Calculated properties

1. an O vacancy with added N near the interface of amorphous HfO2 on amorphous InGaZn4O7, 0.2 Å into the amorphous HfO2 from interface 1: DFT-HSE06 (remark: one site in one model; one charge is only metastable; includes a wider rearrangement of the stack; this method missed its lab check) +1/0 trap level above the valence band edge of amorphous InGaZn4O7 3.47 eV, +1/-1 trap level above the valence band edge of amorphous InGaZn4O7 2.68 eV
2. N on O's site near the interface of amorphous Al2O3 on amorphous InGaZn4O7, 6.4 Å into the amorphous InGaZn4O7 from interface 1: DFT-r2SCAN (remark: one site in one model; the glass itself may hold the carrier; a nearby site is lower; a lower state of another sort isn't counted; includes a wider rearrangement of the stack; the same calculation in HSE06 missed its lab check) +5/+3 trap level above the valence band edge of amorphous InGaZn4O7 0.27 eV, +5/+2 trap level above the valence band edge of amorphous InGaZn4O7 0.32 eV